Simulation summary

r2SCAN gives the F-43m BAs host with magnesium incorporated at 1.56% of the boron lattice positions (5.7×10²⁰ cm⁻³) (periodic array of neutral dopants, at the undoped r2SCAN lattice) (remark: the same calculation in HSE06 missed its lab check) a change in conductivity effective mass on including SOC (pristine host, rigid-band model, same hole density) of 14 %.
RPBE ΔSCF on r2SCAN+rVV10 geometries predicts that an O atom (bonded to C and Sn, and to Cu of the surface; one of 2 alike) of intact adsorbed Sn(OMe)4 on clean Cu(111) surface (coverage 1.14 per nm²) (remark: not checked against measurements; partly dissociated, with a bond stretched by over 18%) has a core-level O 1s binding-energy shift (relative to O bonded to C and Sn in gaseous Sn(OMe)4, after adding the adsorbate-free surface's work function) of -2.19 eV.
rev-vdW-DF2//r2SCAN+rVV10 gives the etch step *RuOCl + *Cl → RuOCl2(g) (the Ru is an adatom, and takes Cl from the terrace) on Ru(10-10) with 1.1 Cl per nm² on its terrace (0.92 nm² cell) (remark: not checked against measurements; its electronic state is in doubt; r2SCAN+rVV10's magnetism here may be an artefact; the open-shell product is less sure) an effective barrier including desorption, defined as the largest rise from any state to a later state of 7.01 eV.
rev-vdW-DF2 + harmonic transition-state theory gives outward H diffusion at Al3Ti(110) (Al-terminated) (1.4 H atoms/nm², from its most stable site 2.15 to 5 Å deep to that up to 2.15 Å deep, no tunneling) (remark: not checked against measurements) a log10 k (k in s⁻¹) at 200 °C of 10.7, a log10 k (k in s⁻¹) at 300 °C of 11.1 and a log10 k (k in s⁻¹) at 400 °C of 11.4.
HISS gives interstitial H in amorphous In-Sn oxide (In:Sn = 9:1) (remark: a learned potential made the glass; not checked against measurements; some of its traps are shallow in r2SCAN, and may ionise in a larger cell) a spread (1σ) of the +1/-1 defect transition level over sites of 0.30 eV and a standard deviation over sites of the transition level ε(+1/-1), including any exothermic hop at each charge of 0.30 eV.
r2SCAN ΔSCF predicts that a Ga atom (neighbours O at 1.79, 1.85 and 2.00 Å; H at 1.52 Å; nearest metal Ga at 3.18 Å; 1.52 Å from the defect) at an O vacancy holding one H (charge -1; as H on metal; the missing O was bonded to 1 In and 2 Ga; nearest metals Ga at 1.8 Å, In at 2.1 Å, Ga at 2.1 Å, Ga at 3.4 Å and Ga at 3.6 Å) in amorphous ternary oxide containing indium and gallium in a mole ratio of 1 to 5 (remark: not checked against measurements; a learned potential made the glass; metals trap two of the electrons, and in HSE06 such forms are almost never as stable as charge +1; without the cell's charged background, about 0.2 eV higher per unit of positive charge) has a Ga 2p binding energy relative to the average for gallium in the defect-free film of -0.98 eV.
r2SCAN gives an In atom (neighbours O at 2.11, 2.15, 2.29, 2.34 and 2.60 Å; H at 1.94 Å; nearest metal Ga at 3.38 Å; 1.94 Å from the defect) at an O vacancy holding two H (charge 0; as two H on metals; the missing O was bonded to 4 In; nearest metals In at 2.1 Å, In at 2.2 Å, In at 2.4 Å, In at 2.6 Å and In at 3.8 Å) in amorphous InGaZnO_x (In/Ga/Zn molar ratio 3/1/1) (remark: such values missed their lab check, which had only other elements; a learned potential made the glass; the structure isn't a minimum in HSE06) a ¹¹⁵In NQCC (C_Q) of -249 MHz and an asymmetry parameter of the nuclear quadrupole interaction of 0.79.
r2SCAN gives tetragonal (P42/nmc) Hf0.5Zr0.5O2 with N on 3.12% and F on 3.12% of the anion sites (stress-free, one quasi-random Hf16Zr16O60N2F2 cell) (remark: not checked against measurements; the tetragonal cell is distorted, and is tetragonal only on average) a smallest of the three pseudocubic lattice parameters of 5.091 Å, a pseudocubic lattice parameter bpc, with apc ≤ bpc ≤ cpc of 5.104 Å and a maximum pseudocubic lattice parameter of 5.232 Å.
PBEsol ΔSCF on HSE06 geometries predicts that a Si atom (bonded to 4 N at 1.69 to 1.79 Å; 2.8 Å from the defect's centre; 3.1 Å into the amorphous Si3N4 from the interface) at interstitial H (charge +1; 4.2 Å into the amorphous Si3N4 from the interface) in a stack of Si3N4 on Si(001) (remark: atoms' shifts narrowly missed their lab check; one small model of the interface; the frozen core made Si's shifts 12% too large in test molecules) has a Si 2p chemical shift relative to the same atom in the absence of the defect of 0.34 eV, an initial-state contribution to the Si 2p core-level shift relative to the same atom without the defect of 0.34 eV and a core-hole screening contribution to the Si 2p shift with respect to the same atom in the absence of the defect of 0.00 eV.
r2SCAN+rVV10 gives one S atom on free-standing graphene with a six-atom hole (one ring) whose 6 rim atoms each carry one F (remark: r2SCAN+rVV10 missed the one such barrier measured) a ΔE from the free atom to the saddle point for through-sheet diffusion of 0.81 eV and a penetration TS energy referenced to an adatom on the defect-free sheet of 1.38 eV.
HSE06 on r2SCAN geometries predicts that an O atom (bonded to 1 Ga and 3 Zn; 3.90 Å from the defect) at interstitial H (charge -1; as a hydroxyl; nearest metals Zn at 2.5 Å, Zn at 2.5 Å, Zn at 2.6 Å, Zn at 2.6 Å and Zn at 2.9 Å) in amorphous Ga-Zn oxide (Ga:Zn = 1:5) (remark: such values missed their lab check; a learned potential made the glass; it may ionize in a larger cell; metals trap two of the electrons, and in HSE06 such forms are almost never as stable as charge +1; includes a lasting rearrangement of the glass) has a ¹⁷O C_Q of -2.82 MHz.
HISS predicts that an N vacancy with added H and F near the interface of Al2O3 on GaN(0001) (1.5 Å into the GaN from interface 1, the Ga face, (0001), of GaN against Al2O3) (remark: one site in one model; a metastable level in HSE06; the same calculation in HSE06 missed its lab check) has a 0/-1 trap level above the GaN valence band edge of 2.68 eV.